First-principles data

Within r2SCAN meta-GGA, Ba4AuIn2 (I4/mmm) is found to have a wavelength at the reflectance minimum of 530 nm and a R_min at the reflectivity dip of 46 %. Within r2SCAN meta-GGA, Sr2Cu6P5 (I4/mmm) is found to have a wavelength at the reflectance minimum of 430 nm and a R_min at the reflectivity dip of 39 %. tetragonal GaMgPt2 (I4/mmm) was studied in r2SCAN meta-GGA, where its wavelength at the reflectance minimum equals 510 nm and its R_min at the reflectivity dip equals 44 %. tetragonal PtRu4Y5 (P4/mmm) was studied in r2SCAN meta-GGA, where its wavelength at the reflectance minimum equals 450 nm and its R_min at the reflectivity dip equals 37 %. Within r2SCAN meta-GGA, cubic CeF8K3 (Pm-3m) is found to have a wavelength at the reflectance minimum of 530 nm and a R_min at the reflectivity dip of 1 %. tetragonal Ba3CaMg4 (P4/mmm) was studied in r2SCAN meta-GGA, where its wavelength at the reflectance minimum equals 720 nm and its R_min at the reflectivity dip equals 50 %. Within r2SCAN meta-GGA, hexagonal CoGa3Sc3Si2 (P-62m) is found to have a wavelength at the reflectance minimum of 540 nm and a R_min at the reflectivity dip of 48 %. Within r2SCAN meta-GGA, tetragonal AuFeY2 (P4/mmm) is found to have a wavelength at the reflectance minimum of 450 nm and a R_min at the reflectivity dip of 37 %. Within r2SCAN meta-GGA, tetragonal CaCuGe2Zn (I-4m2) is found to have a wavelength at the reflectance minimum of 580 nm and a R_min at the reflectivity dip of 42 %. rhombohedral Mg2Zn15Zr2 (R-3m) was studied in r2SCAN meta-GGA, where its wavelength at the reflectance minimum equals 610 nm and its R_min at the reflectivity dip equals 56 %. tetragonal AlCu2InRh2Zr2 (P-4m2) was studied in r2SCAN meta-GGA, where its wavelength at the reflectance minimum equals 640 nm and its R_min at the reflectivity dip equals 37 %. Within r2SCAN meta-GGA, monoclinic Ge2Mg2Pt (C2/m) is found to have a wavelength at the reflectance minimum of 740 nm and a R_min at the reflectivity dip of 48 %. Within r2SCAN meta-GGA, cubic InZn7 (Fm-3m) is found to have a wavelength at the reflectance minimum of 490 nm and a R_min at the reflectivity dip of 76 %. Within r2SCAN meta-GGA, tetragonal PtRuTa2 (P4/mmm) is found to have a wavelength at the reflectance minimum of 740 nm and a R_min at the reflectivity dip of 48 %. δ′-LiAl3 (Pm-3m) was studied in r2SCAN meta-GGA, where its wavelength at the reflectance minimum equals 690 nm and its R_min at the reflectivity dip equals 72 %. tetragonal Ta3Zn4 (I4/mmm) was studied in r2SCAN meta-GGA, where its wavelength at the reflectance minimum equals 410 nm and its R_min at the reflectivity dip equals 46 %. orthorhombic HfSeTi2 (Cmcm) was studied in r2SCAN meta-GGA, where its wavelength at the reflectance minimum equals 480 nm and its R_min at the reflectivity dip equals 47 %. Within r2SCAN+rVV10, hexagonal BiLaPd (P63/mmc) is found to have a wavelength at the reflectance minimum of 460 nm and a R_min at the reflectivity dip of 42 %. hexagonal Mg3NiRh2Sn3 (P-62m) was studied in r2SCAN meta-GGA, where its wavelength at the reflectance minimum equals 480 nm and its R_min at the reflectivity dip equals 42 %. orthorhombic Al4IrNiSr2 (Amm2) was studied in r2SCAN meta-GGA, where its wavelength at the reflectance minimum equals 440 nm and its R_min at the reflectivity dip equals 37 %. Within r2SCAN meta-GGA, cubic Cr2GeS4 (Fd-3m) is found to have a wavelength at the reflectance minimum of 620 nm and a R_min at the reflectivity dip of 28 %. tetragonal CuLaSi2Zn (I-4m2) was studied in r2SCAN meta-GGA, where its wavelength at the reflectance minimum equals 740 nm and its R_min at the reflectivity dip equals 50 %. cubic Al2NSc6 (Fm-3m) was studied in r2SCAN meta-GGA, where its wavelength at the reflectance minimum equals 550 nm and its R_min at the reflectivity dip equals 46 %. Within r2SCAN meta-GGA, orthorhombic BiSnTi (Fddd) is found to have a wavelength at the reflectance minimum of 480 nm and a R_min at the reflectivity dip of 55 %.